Computed values

Gd on Ga's site in wurtzite GaN in P63mc (neutral) was studied in PBEsol (remark: from a small supercell, whose images affect the defect strongly), where its on-site force constant of Gd along the softest direction equals 18.7 eV/Å², its on-site IFC of Gd (intermediate axis) equals 21.7 eV/Å² and its on-site force constant of Gd along the stiffest direction equals 21.7 eV/Å².